HSE06 hybrid DFT gives rhombohedral HfSnSe₃ (R3m, #160) a calculated least direct gap of 1.16 eV and a calculated band gap with spin-orbit coupling of 0.10 eV. HSE06 hybrid DFT gives T′-phase lanthanum copper oxide a calculated least direct gap of 2.63 eV, a density of 6.72 g/cm³ and an energy above competing phases of -4 meV/atom. Experimentally, La2CuO4 (Cmce) has a density of 7.03 g/cm³ (single crystal, annealed in N2). HSE06 hybrid DFT predicts that Ba3Sr6La6Al6Re4O35 (C2/m) has a calculated least direct gap of 2.46 eV. r2SCAN+rVV10 gives monoclinic BiSnF₅ (P2₁, #4) a calculated least direct gap of 4.52 eV. r2SCAN meta-GGA predicts that orthorhombic Pd₂InF₇ (C222₁, #20) has a calculated least direct gap of 1.79 eV. r2SCAN+U predicts that monoclinic LuNiO₂ (C2/m, #12) has a calculated least direct gap of 2.01 eV. r2SCAN+rVV10 gives monoclinic hafnium(IV) oxynitrate (C2/c, #15) a calculated least direct gap of 3.92 eV. r2SCAN+U+rVV10 predicts that Fe2(SO4)2(OH)2·7H2O (P1) has a calculated least direct gap of 2.88 eV. r2SCAN+rVV10 gives monoclinic Ag₂Nb₂S₅ (P2₁/m, #11) a calculated least direct gap of 0.47 eV. HSE06 hybrid DFT predicts that cubic Cs₂ErInBr₆ (Fm3̄m, #225) (remark: 4f levels left out) has a calculated least direct gap of 3.50 eV and a calculated band gap with spin-orbit coupling of 3.44 eV. HSE06 hybrid DFT predicts that orthorhombic Na₃AgPd₂Te₄ (Pmn2₁, #31) has a calculated least direct gap of 1.54 eV. HSE06 hybrid DFT gives tetragonal tellurium(II) iodide (I4₁/amd, #141) a calculated least direct gap of 1.41 eV and a calculated band gap with spin-orbit coupling of 1.12 eV. r2SCAN+U gives monoclinic Ga₃MoO₆ (Cm, #8) a calculated least direct gap of 2.07 eV. r2SCAN meta-GGA gives trigonal BaSnSb₂S₆ (P3̄1c, #163) a calculated least direct gap of 1.45 eV. r2SCAN+rVV10 predicts that monoclinic Al₂SeF₄ (C2/m, #12) has a calculated least direct gap of 1.92 eV. HSE06 hybrid DFT gives monoclinic SbO₂F (P2₁/c, #14) a calculated least direct gap of 3.22 eV. HSE06 hybrid DFT predicts that trigonal Ga₇Al₄As₁₁ (P3m1, #156) has a calculated least direct gap of 1.61 eV. r2SCAN meta-GGA predicts that monoclinic K₃Sr₅Nb₄V₄O₂₄ (C2, #5) has a calculated least direct gap of 0.39 eV and a calculated band gap with spin-orbit coupling of 0.35 eV. r2SCAN+rVV10 predicts that monoclinic ordered Ge₀.₅Si₀.₅Se₂ (Pc, #7) has a calculated least direct gap of 1.95 eV. HSE06 hybrid DFT predicts that monoclinic AlSiO₂N (Cc, #9) has a calculated least direct gap of 5.70 eV. HSE06 hybrid DFT gives orthorhombic KBa₂Mn₂As₃ (Cmcm, #63) a calculated least direct gap of 1.27 eV. HSE06 hybrid DFT gives Sr2O2(O2) (C2/m) a calculated least direct gap of 0.69 eV and a calculated band gap with spin-orbit coupling of 0.61 eV. HSE06 hybrid DFT gives monoclinic CuCdAlS₃ (Cm, #8) a calculated least direct gap of 1.93 eV and a calculated band gap with spin-orbit coupling of 1.93 eV. HSE06 hybrid DFT gives trigonal Fe₃Ga₅O₁₂ (P3̄m1, #164) a calculated least direct gap of 3.22 eV.